{"compound": "cubic yttrium sesquioxide", "space_group": "Ia-3", "system": "Y-site Cu (Cu_Y), on the Y site with 6 O neighbours at a mean 2.28 Å, net spin 1 μB at charge -1 and 0 μB at charge -2", "method": "HISS + one-dimensional multiphonon theory with HSE06 coupling", "remark": "it has rearranged away from the named sites; depends on where the coupling is taken; such values missed their lab check badly, and real capture can be far faster", "direct multiphonon electron capture cross-section at 300 K, charge state -1 [cm²]": 3.4e-17}
{"compound": "α-Al2O3", "space_group": "R-3c", "system": "Bi on Al's site, net spin 0 μB at charge +2 and 1 μB at charge +1", "method": "HSE06 + one-dimensional multiphonon theory", "remark": "depends on where the coupling is taken; such values missed their lab check badly, and real capture can be far faster", "σ_p(T = 300 K) for direct multiphonon capture of a hole at a defect of charge +1 [cm²]": 1.5e-20, "σ_p(T = 150 K) for direct multiphonon capture of a hole at a defect of charge +1 [cm²]": 9.4e-22, "σ_p(T = 450 K) for direct multiphonon capture of a hole at a defect of charge +1 [cm²]": 8.4e-20, "hole capture coefficient C_p at 300 K by direct multiphonon capture, initial charge state +1 [cm³/s]": 1.2e-13, "apparent activation energy E_σ for hole capture at charge +1, from the cross-section near 300 K [eV]": 0.11}
{"compound": "diamond cubic Si", "space_group": "Fd-3m", "system": "interstitial Ru, net spin 1 μB at charge +1 and 2 μB at charge 0", "method": "HISS + one-dimensional multiphonon theory with HSE06 coupling", "remark": "from an extrapolated curve; other routes probably dominate; such values missed their lab check badly, and real capture can be far faster", "σ_p(T = 300 K) for direct multiphonon capture of a hole at a defect of charge 0 [cm²]": 5.3e-19}
{"compound": "ordered Hf0.5Zr0.5O2", "space_group": "Pc", "system": "Hf-site Ta (Ta_Hf), net spin 1 μB at charge -2 and 0 μB at charge -3", "method": "HISS + one-dimensional multiphonon theory with HSE06 coupling", "remark": "one charge is never the lowest (negative U); a lower electronic state was found; such values missed their lab check badly, and real capture can be far faster", "direct multiphonon electron capture cross-section at 300 K, charge state -2 [cm²]": 8.4e-20}
{"compound": "4H-carborundum", "space_group": "P63mc", "system": "vacancy–P defect pair (v_C–P_C), on the hexagonal site of C and the quasi-cubic site of C, net spin 0 μB at charge +1 and 1 μB at charge 0", "method": "HISS + one-dimensional multiphonon theory with HSE06 coupling", "remark": "one charge is never the lowest (negative U); from an extrapolated curve; other routes probably dominate; such values missed their lab check badly, and real capture can be far faster", "direct multiphonon electron capture cross-section at 300 K, charge state +1 [cm²]": 3.4e-16}
{"compound": "gallium monoarsenide", "system": "vacancy–Te defect pair (v_Ga–Te_As), net spin 2 μB at charge 0 and 1 μB at charge -1", "method": "HISS + one-dimensional multiphonon theory with HSE06 coupling", "remark": "from an extrapolated curve; such values missed their lab check badly, and real capture can be far faster", "σ_p(T = 300 K) for direct multiphonon capture of a hole at a defect of charge -1 [cm²]": 1e-14}
{"compound": "gallium mononitride", "system": "N–As defect pair (N_i–As_N), net spin 1 μB at charge +2 and 0 μB at charge +1", "method": "HISS + one-dimensional multiphonon theory with HSE06 coupling", "remark": "it has rearranged away from the named sites; one charge is never the lowest (negative U); the pair isn't bound at some charges; from an extrapolated curve; such values missed their lab check badly, and real capture can be far faster", "σ_p(T = 300 K) for direct multiphonon capture of a hole at a defect of charge +1 [cm²]": 1.3e-20}
{"compound": "indium monophosphide", "system": "In-site Nb (Nb_In), net spin 0 μB at charge +2 and 1 μB at charge +1", "method": "r2SCAN + one-dimensional multiphonon theory with HSE06 coupling", "remark": "other routes probably dominate; such values missed their lab check badly, and real capture can be far faster", "σ_p(T = 300 K) for direct multiphonon capture of a hole at a defect of charge +1 [cm²]": 6.7e-20}
{"compound": "zircon-type ZrSiO4", "system": "Zr vacancy defect (v_Zr), net spin 1 μB at charge -1 and 0 μB at charge -2", "method": "HISS + one-dimensional multiphonon theory with HSE06 coupling", "remark": "one charge is never the lowest (negative U); from an extrapolated curve; near or past the s-wave limit, so it only shows fast capture; such values missed their lab check badly, and real capture can be far faster", "σ_p(T = 300 K) for direct multiphonon capture of a hole at a defect of charge -2 [cm²]": 6.7e-13}
{"compound": "indium gallium zinc oxide", "space_group": "P2/m", "system": "vacancy–Sn defect pair (v_In–Sn_Ga), with its cations ordered, on the In site with 6 O neighbours at a mean 2.19 Å, net spin 2 μB at charge +2 and 1 μB at charge +1", "method": "HISS + one-dimensional multiphonon theory with HSE06 coupling", "remark": "the same atoms are lower as another defect; such values missed their lab check badly, and real capture can be far faster", "σ_p(T = 300 K) for direct multiphonon capture of a hole at a defect of charge +1 [cm²]": 1.1e-18}
{"compound": "anatase TiO2", "space_group": "I41/amd", "system": "Cr on Ti's site, net spin 2 μB at charge +2 and 1 μB at charge +1", "method": "HSE06 + one-dimensional multiphonon theory", "remark": "the same atoms are lower as another defect; the spin is unsure; the host also self-traps holes; from an extrapolated curve; such values missed their lab check badly, and real capture can be far faster", "σ_p(T = 300 K) for direct multiphonon capture of a hole at a defect of charge +1 [cm²]": 3.8e-16, "σ_p(T = 150 K) for direct multiphonon capture of a hole at a defect of charge +1 [cm²]": 2.1e-16, "σ_p(T = 450 K) for direct multiphonon capture of a hole at a defect of charge +1 [cm²]": 5.1e-16, "hole capture coefficient C_p at 300 K by direct multiphonon capture, initial charge state +1 [cm³/s]": 3.6e-09, "apparent activation energy E_σ for hole capture at charge +1, from the cross-section near 300 K [eV]": 0.02}
{"compound": "alpha-quartz SiO2", "space_group": "P3221", "system": "Zr on Si's site next to interstitial Li, net spin 0 μB at charge +1 and 1 μB at charge 0", "method": "HISS + one-dimensional multiphonon theory with HSE06 coupling", "remark": "from an extrapolated curve; near or past the s-wave limit, so it only shows fast capture; depends on where the coupling is taken; such values missed their lab check badly, and real capture can be far faster", "direct multiphonon electron capture cross-section at 300 K, charge state +1 [cm²]": 6.2e-14}
{"compound": "beta-gallium sesquioxide", "system": "vacancy–Li defect pair (v_O–Li_Ga), on the O site with 3 Ga neighbours at a mean 1.91 Å and the Ga site with 6 O neighbours at a mean 2.00 Å, net spin 1 μB at charge -1 and 0 μB at charge -2, in a metastable form at charge -2", "method": "DD-r2SCAN + one-dimensional multiphonon theory with HSE06 coupling", "remark": "one charge is never the lowest (negative U); one vibration describes it poorly; the host also self-traps holes; from an extrapolated curve; other routes probably dominate; such values missed their lab check badly, and real capture can be far faster", "σ_p(T = 300 K) for direct multiphonon capture of a hole at a defect of charge -2 [cm²]": 2e-24}
{"compound": "disilicon dinitride oxide", "space_group": "Cmc21", "system": "Si-site Fe (Fe_Si), net spin 5 μB at charge -1 and 4 μB at charge -2", "method": "r2SCAN + one-dimensional multiphonon theory with HSE06 coupling", "remark": "such values missed their lab check badly, and real capture can be far faster", "direct multiphonon electron capture cross-section at 300 K, charge state -1 [cm²]": 1.1e-24}
{"compound": "aluminium nitride", "system": "Al-site K (K_Al), net spin 0 μB at charge +2 and 1 μB at charge +1", "method": "r2SCAN + one-dimensional multiphonon theory with HSE06 coupling", "remark": "the spin is unsure; may be a broken-symmetry spin state; the carrier changes its orbital on the way; such values missed their lab check badly, and real capture can be far faster", "σ_p(T = 300 K) for direct multiphonon capture of a hole at a defect of charge +1 [cm²]": 3.3e-19}
{"compound": "hexagonal boron nitride", "system": "B-site Mg (Mg_B), net spin 1 μB at charge 0 and 0 μB at charge -1", "method": "HSE06 + one-dimensional multiphonon theory", "remark": "it has rearranged away from the named sites; from an extrapolated curve; other routes probably dominate; such values missed their lab check badly, and real capture can be far faster", "σ_p(T = 300 K) for direct multiphonon capture of a hole at a defect of charge -1 [cm²]": 2.2e-17, "σ_p(T = 150 K) for direct multiphonon capture of a hole at a defect of charge -1 [cm²]": 2.7e-17, "σ_p(T = 450 K) for direct multiphonon capture of a hole at a defect of charge -1 [cm²]": 2.7e-17, "hole capture coefficient C_p at 300 K by direct multiphonon capture, initial charge state -1 [cm³/s]": 1.7e-10, "apparent activation energy E_σ for hole capture at charge -1, from the cross-section near 300 K [eV]": 0.00}